Simulation summary

La2Pd4Zn3Ge (P-4m2) / DFT (r2SCAN) / avg. Bader vol. (La) 22.2 Å³ / avg. Bader vol. (Pd) 21.8 Å³ / avg. Bader vol. (Zn) 14.9 Å³ / avg. Bader vol. (Ge) 18.6 Å³
La2NiPdCu (P21/m) / DFT (r2SCAN) / principal EFG component Vzz at the Ni site 7.30 ×10²¹ V/m² / EFG asymmetry (Ni) 0.26 / magnitude of CQ(Ni) 28.6 MHz / highest pure quadrupole resonance frequency of nickel 14.5 MHz / principal EFG component Vzz at the Pd site -12.1 ×10²¹ V/m² / EFG asymmetry (Pd) 0.52
BaLa3Ru (C2/m) / DFT (r2SCAN) / Ba-5d N(EF) per eV per Ba atom 1.27 / La-5d N(EF) per eV per La atom 1.15 / La-4f N(EF) per eV per La atom 0.10 / Ru-4d N(EF) per eV per Ru atom 0.30
Hf2IrGe2 (P4/mbm) / DFT (r2SCAN) (remark: metallic, and in good metals electrons carry most of the heat) / B/G ratio 1.96 / longitudinal wave speed cL 4.74 km s⁻¹ / transverse sound velocity 2.61 km s⁻¹ / average elastic wave velocity vm 2.91 km s⁻¹ / Debye temperature TD 336 K / κ_min 0.84 W/m-K
AgSn(SO4)2 (R-3) / hybrid DFT (HSE06) / maximum magnitude of the atomic-sphere moment μ(Sn) 0.24 μB
Zr2CdIn (Cmmm) / DFT (r2SCAN) / calculated band gap 0.00 eV
RhPt2Sn4 (C2/m) / DFT (r2SCAN) / stiffness coefficient c46 25.0 GPa
C7H11N3O (P21/m) / r2SCAN+rVV10 / number of electrons in occupied 2p states per N atom 3.3 / occupied N 2p band centre relative to the VBM -4.19 eV
Pd2AuGa2 (P4/mbm) / DFT (r2SCAN) / Im ε_inter at ħω = 3 eV 10 / Im ε_inter at ħω = 5 eV 6.3
C10H18N8NiO2 (P-1) / r2SCAN+rVV10 / B/G ratio 2.18 / longitudinal wave speed cL 3.71 km s⁻¹ / transverse sound velocity 1.98 km s⁻¹ / average elastic wave velocity vm 2.21 km s⁻¹ / Debye temperature TD 325 K / κ_min 1.0 W/m-K
C8H10Cl2MnN4O2 (C2/c) / r2SCAN+rVV10 / formation energy -0.40 eV/atom
LaSc2Ge4 (Immm) / DFT (r2SCAN) / bulk modulus B0 79 GPa
FeNi6Pt2 (C2/m) / DFT (r2SCAN) / Drude plasma energy ħΩ_p 4.80 eV / Fermi velocity vF (rms) 3.52 ×10⁵ m/s / ρ0 × λ 10.6 ×10⁻¹⁶ Ω m² / ħω_p,min 4.45 eV / maximum plasma energy ħω_p 5.12 eV / resistivity–mean free path product along the best axis 9.53 ×10⁻¹⁶ Ω m²
Sc2ZrF11 (Ibam) / DFT (r2SCAN) / 300 K effective density of valence-band states NV 1.1e+20 cm⁻³ / E(VB) − E(VB−1) in the spin channel of the valence-band maximum 0.06 eV / energy separation between the spin-up and spin-down valence-band maxima 0.04 eV
RhAu2Zn5 (I4/mmm) / DFT (r2SCAN) / C_abs/V of a small sphere in water (400–700 nm) 20 μm²/μm³ / C_abs/V of a small sphere in water (700–1350 nm) 4.0 μm²/μm³
TbTl3 (Pm-3m) / DFT (r2SCAN) / C_abs/V of a small sphere in water (400–700 nm) 16 μm²/μm³ / C_abs/V of a small sphere in water (700–1350 nm) 2.9 μm²/μm³
TaRhPt4 (C2/m) / DFT (r2SCAN) / avg. Bader vol. (Ta) 11.7 Å³ / avg. Bader vol. (Rh) 14.1 Å³ / avg. Bader vol. (Pt) 16.4 Å³
VCu4Au5 (P4/mmm) / DFT (r2SCAN) / ρ × λ (worst axis) 21.0 ×10⁻¹⁶ Ω m²
W2MoTe2S4 (P-6m2) / hybrid DFT (HSE06) / calculated minimum direct energy gap 0.68 eV / calculated band-gap energy (incl. SOC) 0.17 eV / calculated direct band gap with SOC 0.50 eV
CoMnCr2O6 (R3) / r2SCAN+U / magnitude of CQ(Mn) 5.24 MHz / highest pure quadrupole resonance frequency of manganese 1.57 MHz
Ra2MnNpO6 (Fm-3m) / r2SCAN+U / hull distance 0.0 meV/atom / calculated density 8.99 g/cc / formation energy per atom including spin-orbit coupling -3.100 eV/atom
La4TaN5 (I4) / DFT (r2SCAN) / stiffness coefficient c16 2.4 GPa
Sr2MgPtO6 (R-3) / DFT (r2SCAN) / density of electronic states at εF 0.33 per eV per atom
TiNiB4 (P6/mmm) / DFT (r2SCAN) / ρ × λ (worst axis) 59.8 ×10⁻¹⁶ Ω m²